crystal; symmetry; case; theory; remark; result
B4BiAsSb2; Amm2; -1.6% biaxial strain in the (001) plane; PET-OMat-S (machine-learned potential); -; "strain energy 5.943 meV atom⁻¹; average of the two in-plane principal stresses (tension taken as positive) -3.393 GPa"
TlAg2CsSe2; P-3m1; -; PET-OMat-S (machine-learned potential); -; "Hill-averaged shear modulus GH 13.57 GPa; Young's modulus E in the Hill approximation 35.27 GPa; stiffness matrix element C11 63.56 GPa; stiffness matrix element C12 32.04 GPa; stiffness matrix element C13 16.58 GPa; stiffness matrix element C33 31.31 GPa"
In2CuNaSe4; Fmm2; -; HSE06; -; "photon energy at which the absorption coefficient reaches 10 μm⁻¹ 2.271 eV; reflectance R at λ = 589 nm 23.49 %; index of refraction n for 589 nm light 2.826; optical extinction coefficient at a wavelength of 589 nm 0.368; index of refraction n for 193 nm light 2.327; optical extinction coefficient at a wavelength of 193 nm 1.585"
In3Al5As3Sb5; R3m; -; HSE06; doubtful: it includes the strain energy of another functional's geometry; ΔHf -0.31 eV per atom